H interstitial adjacent to the As-terminated GaAs(001)/Al₂O₃ interface (4.4 Å into the amorphous Al2O3 from interface 1, the upper As-terminated (001) face of GaAs against Al2O3, bonded to 1 O at charge +1, bonded to 1 Al at charge -1) was studied in TASK (remark: one site in one model; shallow levels aren't counted; its depth differs with its charge), where its defect charge q stable over the whole GaAs bandgap equals -1 e.